Computed values

According to r²SCAN, Pd6PtIn [C2/m, No. 12] has a magnetic moment of 0.00 μB per atom. At the r²SCAN level, LaPtGe [I41md, No. 109] shows a volume of 23.1 Å³ per atom. According to r²SCAN, Mg5Au4Zn4 [I4/m, No. 87] has a shear modulus of 22 GPa and a Young's modulus of 62 GPa. According to a hydrogen-like model (on r²SCAN's band mass), N on the Se site in ZnBe2Se3 [Cc, No. 9] (remark: a hydrogen-like estimate) has a defect's acceptor level, above the valence-band top of 0.10 eV and a defect's deepest level, from the nearer band edge of 0.10 eV. According to r²SCAN+U, scaled to measurement, ZnSb2F8 [C2/m, No. 12] has an energy of Mn²⁺'s emission from r2SCAN+U of 2.10 eV. According to r²SCAN+rVV10, Ga4GeSb2Se [I-42m, No. 121] has a calculated band gap of 0.34 eV. According to r²SCAN, Sc4HfN5 [Immm] has a volume of 11.4 Å³ per atom. According to r²SCAN+rVV10, Cu2InAlSe3S [P1, No. 1] has a density of 5.10 g/cm³, an energy above competing phases of 23 meV/atom and a cohesive energy of 3.90 eV/atom. At the r²SCAN+U level, LiMnO(PO4) [P-1, No. 2] shows a magnetic moment of 0.00 μB per atom. According to r²SCAN, a neutral vacant Bi site in Ca3Pd6Bi5 [Immm, No. 71] (bismuth-rich environment) has a formation energy of 1.50 eV. According to r²SCAN+rVV10, LaRuGa2 [Cmcm, No. 63] has a density of 8.01 g/cm³, an energy above competing phases of 53 meV/atom, a cohesive energy of 4.84 eV/atom and a states at Fermi level of 0.39 per eV per atom. At the the study of a defect (r²SCAN, against HSE06's band edges, with one trapped carrier's self-interaction removed) level, Ta on the Si site in 4H-SiC shows a defect's formation energy in mid-gap, under the growth that favours it of 3.09 eV and a defect's formation energy in mid-gap on its cheapest site, under the growth that favours it of 3.09 eV. At the r²SCAN+rVV10 level, PbBi4S7 [Cm, No. 8] shows a magnetic moment of 0.00 μB per atom. According to r²SCAN, CoTiO3 [R3c, No. 161] has a bulk modulus of 196 GPa. At the HSE06 level, Tl2HfSe3 [P21/m] shows a calculated least direct gap of 1.10 eV and a calculated band gap with spin-orbit coupling of 0.82 eV. According to r²SCAN+rVV10, Cu3Sn4 [C2/m] has a formation energy of 0.05 eV per atom.